Formula & Space group & System & Method & Remark & Result \\
\hline
polar dissociation of an isolated InHBr2 molecule to InHBr⁺ and Br⁻ by electron impact & - & - & r2SCAN-D4//ωB97X-D3(BJ) & not checked against measurements & reaction threshold energy from thermochemistry at 0 K 7.42 eV \\
reduced-density amorphous InGaZnO4 (ρ = 4.75 g cm⁻³) & - & O atom (of a hydroxyl; neighbours Ga at 1.98 Å (which has 4 O), In at 2.32 Å (5 O); H at 0.962 Å; 0.96 Å from the defect) at interstitial H (charge -1; as a hydroxyl; nearest metals Ga at 2.6 Å, In at 2.9 Å, In at 3.0 Å, Ga at 3.8 Å and Zn at 3.8 Å) & r2SCAN ΔSCF & a learned potential made the glass; metals trap two of the electrons, and in HSE06 such forms are almost never as stable as charge +1; without the cell's charged background, about 0.2 eV higher per unit of positive charge & O 1s core-level shift (CLS) from the mean O binding energy in the pristine film 0.48 eV \\
Ga-doped, O-deficient tetragonal Hf0.5Zr0.5O2 (P42/nmc) with Ga on 6.25% of cation sites and compensating vacancies on 1.56% of O sites & - & polar-phase (001) in-plane lattice, ε_∥ = 0%, this phase in its lowest-energy epitaxial orientation, single quasirandom Hf15Zr15Ga2O63 supercell & PBEsol & the same calculation in r2SCAN+rVV10 missed its lab check; the tetragonal cell is distorted, and is tetragonal only on average & average clamped static dielectric constant 41.7; strain-clamped static relative permittivity normal to the film, fourfold axis perpendicular to the film normal 50.9; smallest principal component of the clamped static dielectric tensor 20.0; intermediate principal static dielectric constant at constant strain 50.1; maximum principal static dielectric constant, strain-clamped 55.0 \\
substrate-free ZrO2 film 6 cation layers thick, cut parallel to the (100) plane of the monoclinic P21/c crystal & - & 2 H2O adsorbed on each surface per 28 Å² cell & r2SCAN+rVV10 & not checked against measurements & average surface M–O_2c bond length 2.03 Å; average net atomic charge (Bader) of surface oxygen with 2 cation neighbors -1.27 e; average surface M–O_4c bond length 2.21 Å; average net atomic charge (Bader) of surface oxygen with 4 cation neighbors -1.36 e; mean d(M–OH) for surface OH bonded to 1 cation 2.11 Å; ⟨q_Bader⟩ of μ_1-OH at the surface -0.67 e \\
W at the (10-13)[1-210] symmetric tilt grain boundary of hcp Ru & - & one solute per 0.67 nm² of boundary area & RPBE & the same calculation in r2SCAN missed its lab check & ΔE_seg for the most stable segregation site, bulk Ru substitutional reference (negative = attractive) -0.25 eV \\
amorphous In-Zn-O with In:Zn = 1:1 & - & O atom (bonded to 2 In and 2 Zn; 3.06 Å from the defect) at an O vacancy (charge 0; the missing O was bonded to 3 In; nearest metals In at 1.8 Å, In at 1.9 Å, In at 2.7 Å, Zn at 3.0 Å and Zn at 3.3 Å) & r2SCAN & not checked against measurements; a learned potential made the glass; with the core hole its sign may differ & initial-state ΔBE(O 1s) vs. the O mean in the defect-free film 0.26 eV; initial-state oxygen 1s core-electron binding energy minus that of the same atom without the defect 0.02 eV \\
hexagonal BN & - & substitutional W on the B site & DD-RSH-CAM & spin-orbit coupling matters here, and is left out; less sure for a partly filled d or f shell; a charge may not be stable & (+3/+2) charge transition level above the VBM 0.12 eV; (+3/+2) charge transition level below the CBM 6.61 eV \\
gas-phase dissociative ionization e⁻ + SnH(OMe)2 → Sn(OMe)2⁺ (rearranged) + H + 2 e⁻ & - & - & ωB97M-V//ωB97X-D3(BJ) & not checked against measurements & reaction threshold energy from thermochemistry at 0 K 9.26 eV \\
one Cs atom on a free-standing trigonal-prismatic (1H) TaS2 monolayer lacking one S atom in the upper face and the S atom directly beneath it & - & - & r2SCAN+rVV10 on rev-vdW-DF2 geometries & not checked against measurements; noisy, as this method makes the sheet falsely magnetic & cross-layer diffusion barrier starting at the landing site 5.26 eV \\
the reactant complex of the gas-phase abstraction Pt(CH3)2(cod) + Cl → Pt(cyclo[CH2CH2CHCHCH2CHCHCH])(CH3)2 + HCl & - & doublet; cod: 1,5-cyclooctadiene & r2SCAN-D4//ωB97X-D3(BJ) & not checked against measurements & H − H(separated reactants) at 298 K -153.0 kJ/mol \\
gas-phase dissociation SnMe(NMe2)2 → SnMe(NMe2) + NMe2 & - & - & r2SCAN-D4//ωB97X-D3(BJ) & not checked against measurements & bond strength (BDE, 0 K) 1.02 eV \\
two-atom system of uncharged He and Y in free space & - & CM-frame energies, classical scattering off the repulsive wall of the lowest electronic state found & scalar-relativistic ωB97M-V & not checked against measurements & momentum transfer cross-section σ_mt at a collision energy of 100 eV 1.68 Å²; momentum transfer cross-section σ_mt at a collision energy of 300 eV 0.815 Å²; momentum transfer cross-section σ_mt at a collision energy of 1000 eV 0.307 Å²; momentum transfer cross-section σ_mt at a collision energy of 3000 eV 0.105 Å² \\
amorphous In-Ga-Zn oxide (In:Ga:Zn = 2:1:2) & - & In atom (bonded to 5 O; to 6 O without the defect; 2.61 Å from the defect) at an O vacancy (charge +2; the missing O was bonded to 2 In, 1 Ga and 1 Zn; nearest metals Zn at 1.9 Å, Ga at 2.0 Å, In at 2.4 Å, In at 2.6 Å and Ga at 3.3 Å) & r2SCAN & such values missed their lab check, which had only other elements; a learned potential made the glass & ¹¹⁵In quadrupolar coupling constant C_Q -259 MHz; η_Q 0.65 \\
wurtzite GaN & - & missing Ga atom neighboring an interstitial H atom, charge +1, spin 3/2, about Cs symmetry, nucleus: Ga with 4 N at 1.93 to 1.95 Å, 1.95 Å from the atom with the most spin, mean of 2 alike & r2SCAN on HSE06 geometries & a state with opposed spins is lower; the ground state is unsure & ⁶⁹Ga quadrupolar coupling constant C_Q 11.1 MHz; net unpaired spin inside the atomic Voronoi polyhedron -0.005 electrons \\
gas-phase dissociative ionization e⁻ + Mo(EtCp)(CO)2(NO) → Mo(EtCp)(CO)2 + NO⁺ + 2 e⁻ & - & - & r2SCAN-D4//ωB97X-D3(BJ) & not checked against measurements & reaction threshold energy from thermochemistry at 0 K 13.36 eV \\
4H-SiC & P63mc, No. 186 & substitutional F on the C site neighboring a missing Si atom, 4H polytype, charge -2, spin 1/2, on the hexagonal site of Si and the quasi-cubic site of C, about C1 symmetry, nucleus: Si with 4 C at 1.83 to 1.92 Å, 1.83 Å from the atom with the most spin & DD-PBE0 on HSE06 geometries & the isotropic part lacks core polarization & A_iso(²⁹Si) 27.8 MHz; b(²⁹Si) (A∥ = a + 2b) 0.80 MHz \\